Within DSH, a silicon dopant on a niobium site in Ca2Nb2O7 (calcium pyroniobate) (space group Fd-3m) (1 in every 8 substituted) is found to have a calculated widest gap near the Fermi level of 2.983 eV, a calculated gap between filled and empty levels of 0.000 eV, a net spin moment of the cell of 1 μB and a largest spin moment on one atom of 0.266 μB. Experimentally, undoped Ca2Nb2O7 (phase not stated) has a band gap of 4.3 eV (powder).